DFT results

At the r2SCAN level, an O atom (bonded to 2 In, 1 Ga and 1 Zn; 3.60 Å from the defect) at an O vacancy holding one H (charge -1; as H on metal; the missing O was bonded to 2 In and 2 Ga; nearest metals Ga at 1.6 Å, Ga at 1.7 Å, In at 2.5 Å, In at 2.9 Å and In at 3.5 Å) in amorphous In-Ga-Zn oxide (In:Ga:Zn = 3:2:1) (remark: such values missed their lab check; a learned potential made the glass; metals trap two of the electrons, and in HSE06 such forms are almost never as stable as charge +1; includes a lasting rearrangement of the glass) shows a ¹⁷O quadrupolar coupling constant C_Q of 2.25 MHz and a quadrupole asymmetry parameter η of 0.77. At the r2SCAN level, a defect pair of substitutional lithium on the gallium site and substitutional zinc on the gallium site (Li_Ga–Zn_Ga) in wurtzite gallium mononitride (spin-polarized, total moment 1 μB at charge state -2 and 0 μB at charge state -3) (remark: the pair isn't bound at some charges; such energies were too low in their lab check) shows a vertical emission energy for radiative electron capture at charge state -2 of 0.26 eV, a vertical optical transition energy for electron ionization at q = -3 of 1.26 eV, a vertical PL energy, valence band hole captured by the defect at q = -3 of 1.10 eV and a vertical optical transition energy for hole ionization at q = -2 of 2.10 eV. According to r2SCAN+rVV10//rev-vdW-DF2, the surface reaction SiClI3_ads → SiClI2_ads + I_ads on CoSi2(110), Co/Si termination (remark: not checked against measurements) has a reaction energy for separately adsorbed reactants and products of -1.71 eV. According to BEEF-vdW + harmonic transition-state theory on rescaled rev-vdW-DF2 geometries and vibrations, inward diffusion of B at the Rh(110) surface (1.6 B atoms/nm², from its most stable site up to 2.15 Å deep to that 2.15 to 4.3 Å deep) (remark: not checked against measurements; a host atom moved far off its site) has a log₁₀[k(200 °C)/s⁻¹] of -7.9, a log₁₀[k(300 °C)/s⁻¹] of -4.3 and a log₁₀[k(400 °C)/s⁻¹] of -1.8.